Simulation summary

| crystal | space group | system | theory | remark | result | lab value |
|---|---|---|---|---|---|---|
| Nb8Ni3Pt | I4mm | - | MACE-MPA-0 (machine-learned potential) | - | shear modulus (Hill average) 65.65 GPa; Young's modulus (Hill average) 177.0 GPa; highest zone-centre vibration of the computed cell 225.1 cm⁻¹; energy of mixing from Nb2Pt and Nb2Ni in the P4/nmm structure -7.955 meV/atom; Poisson's ratio (Hill average) 0.348; longitudinal speed of sound in a polycrystal 5.434 km/s | - |
| BeZnTe2 | - | (010)-oriented film, about 8 Å thick ({11-20} on the underlying hexagonal axes), with Se for the outermost Te | DFT (PBEsol) | - | ionization potential 5.59 eV | - |
| tetragonal Ti2VC3 | I4/mmm | N incorporated on the C sublattice (next to 5 Ti and 1 V), 16.7% N | r2SCAN+rVV10 | - | density of states within about 0.4 eV of the Fermi level 0.385 states/eV per atom | - |
| (100) monoclinic Cd5S2Se3 surface | C2 | 4.7 Å film | r2SCAN+rVV10 | - | calculated band gap 1.71 eV | - |
| Fe4Ni5 | - | (100)-oriented film, about 11 Å thick ({110} on the underlying cubic axes) | HSE06 hybrid DFT | - | net magnetic moment 1.84 μB per atom | - |
| (11-20) rhombohedral Ca2AuO2Br surface | R-3m | 3.8 Å film | HISS+SOC | - | electron affinity 1.53 eV | - |
| (10-10) rhombohedral CaIr2RhAl4 surface | R-3m | 4.9 Å film | r2SCAN meta-GGA | - | mean distance to the nearest neighbour 2.508 Å; distance between the film's outermost nuclei 3.917 Å; shortest distance between two atoms 2.326 Å | - |
| (010) orthorhombic HfSb2 surface | Pnnm | 11.2 Å film | r2SCAN meta-GGA | - | density of states within about 0.2 eV of the Fermi level 0.630 states/eV per atom | - |
| (110) tetragonal MgPt2Al surface | P4/mmm | 4.1 Å film | HSE12s+SOC | - | work function 4.44 eV | - |
| orthorhombic GeS2 | Fdd2 | Se incorporated on the Ge sublattice (site 1 of 2), 1 in 12 | vdW-DF-C09 | - | calculated widest gap near the Fermi level 1.615 eV; calculated gap between filled and empty levels 1.615 eV | undoped GeS2 (amorphous): optical gap = 3.07 eV (298 K, Tauc gap) |
| tetragonal ScPd5Zn4 | P4/mmm | - | r2SCAN meta-GGA | - | formation energy -0.65 eV per atom | - |
| chalcopyrite CuGaTe2 | - | Sb incorporated on the Ga sublattice, 1 in 10 | r2SCAN meta-GGA | - | substitution energy 1.96 eV | - |
| tetragonal HfRu2Si2 | I4/mmm | - | DFT (PBEsol) | - | volume 15.2 Å³ per atom | - |
| (001) monoclinic Co2Cu5 surface | C2/m | 7.6 Å film | HSE06 hybrid DFT | - | calculated band gap 0.00 eV | - |
| monoclinic BeHg5Te6 | Cm | Ag incorporated on the Hg sublattice (site 1 of 3), 1 in 15 | PET-OMat-S+D3(BJ) (machine-learned potential) | - | substitution energy 0.24 eV | - |
| Si2CGe | C2 | (100) surface, 17.2 Å film | DFT-LDA | doubtful: it includes the strain energy of another functional's geometry | surface energy 1.22 J/m² | - |
| monoclinic AuAlGeSe4 | C2 | - | TM | - | mean electron effective mass 0.16 electron masses | - |
| (101) tetragonal CdS surface | P4_2/mnm | 10.7 Å film | HISS | doubtful: it includes the strain energy of another functional's geometry | surface energy 0.46 J/m² | - |
| NbAu2Ag | R3m | (11-20) surface, 8.7 Å film | r2SCAN meta-GGA | - | calculated band gap 0.00 eV | - |
| triclinic Se3S5 | P1 | - | rev-vdW-DF2 | - | calculated band gap 0.66 eV | - |
| Sr2MnTe2F2 | P-4m2 | neutral Sr vacancy, 28-atom cell, from the pure elements | DFT (PBEsol) | - | formation energy 5.26 eV | - |
| rhombohedral HfZrAsP | R3m | - | N12 | - | volume 18.0 Å³ per atom | - |
| MgBe2N2 | P-3m1 | neutral Mg vacancy, 45-atom cell | HSE06 hybrid DFT | - | calculated widest gap near the Fermi level 5.502 eV; calculated gap between filled and empty levels 0.000 eV; largest spin moment on one atom 0.000 μB | - |
| (11-20) rhombohedral LaIrAs2 surface | R-3m | 6.1 Å film | PET-OMat-S (machine-learned potential) | - | surface energy 0.98 J/m² | - |